- Ta diffusion along the (21-31) twin boundary in hcp Ru: PBEsol (remark: the same calculation in r2SCAN missed its lab check) energy of substitutional Ta above the most favourable Ta configuration there 0.00 eV, energy of the Ta–vacancy complex on Ru sites above the most stable Ta configuration there 1.06 eV, ΔE of the Ta interstitial or interstitialcy vs. the most stable Ta configuration there 1.55 eV